Computed values

Formula & Space group & Functional & Result \\
\hline
BaO6Sb2 & P4/mmm & MACE-MPA-0 (machine-learned potential) & c44 58.71 GPa; ν_VRH 0.262; aggregate compressional wave velocity VP 6.307 km s⁻¹; isotropic aggregate VS 3.580 km s⁻¹; Debye temperature derived from elastic moduli 483.6 K \\
C6Si5Sn & P3m1 & evGW0@PBEsol & theoretical lowest direct bandgap 3.386 eV \\